r²SCAN run on monoclinic hafnia, C_O-La_Hf associate, O site with Hf coordination number 4 and average bond distance 2.20 Å, supercell moment 1 μB for charge -2, 0 μB for charge -3, metastable atomic arrangement for charge -3 (remark: the pair isn't bound at some charges) finished: ΔQ (-2/-3) = 2.75 amu^½ Å, max. atomic displacement, -2/-3 = 0.11 Å
HISS run on tetragonal SrTiO3 [I4/mcm], W on Ti's site, net spin 0 μB at charge +2 and 1 μB at charge +1 (remark: depends on the cell's size; may include a distortion of the host itself) finished: ΔQ (+2/+1) = 1.49 amu^½ Å, max. atomic displacement, +2/+1 = 0.08 Å
DD-r²SCAN run on zinc-blende InP [F-43m], In on P's site, net spin 3 μB at charge +1 and 2 μB at charge 0 finished: ΔQ (+1/0) = 3.09 amu^½ Å, max. atomic displacement, +1/0 = 0.12 Å
DD-r²SCAN run on diamond cubic Si [Fd-3m], Se on Si's site next to interstitial Cl, net spin 0 μB at charge +1 and 1 μB at charge 0 (remark: it has rearranged away from the named sites) finished: ΔQ (+1/0) = 0.47 amu^½ Å, max. atomic displacement, +1/0 = 0.04 Å